First-principles data

transition-state theory on optB88-vdW//r²SCAN+rVV10 (no better than guessing on published processes) run on clean ruthenium (0001) versus OH-terminated amorphous SiO₂ (4.1 OH/nm²), initial uptake of bis(ethylcyclopentadienyl)ruthenium after the inhibitor trimethoxy(propyl)silane (100 Pa; a full layer wherever it stays), gas-phase precursor at a pressure of 10 Pa (remark: r2SCAN+rVV10 missed its lab check on sticking probabilities; first steps on ideal surfaces, not a film's selectivity; one patch of a glass that a learned potential made; the slab has a lower form; this approach missed its lab check on selectivity; uptake on Ru(0001) is rough) finished: log10 of the uptake selectivity for Ru(0001) over SiO₂ (ratio of rates) at 250 °C = 38.6, log10 of the uptake selectivity for Ru(0001) over SiO₂ (ratio of rates) at 350 °C = 32.7